Computed values

clean strained Si(001)-(2×1), ε∥ = −3.0%, reaction Ge2H6(g) → GeH3* + GeH3* (dissociative adsorption; the two halves go to facing atoms of two dimer rows) at whichever two nearby dimer atoms give the lowest path (bare Si and bare Si), A = 2.22 nm² per surface cell
functional: r²SCAN+rVV10
remark: not checked against measurements
adsorption energy prior to reaction, negative for binding: -0.70 eV
energy of reaction from isolated reactants to product, at the best site identified: -2.51 eV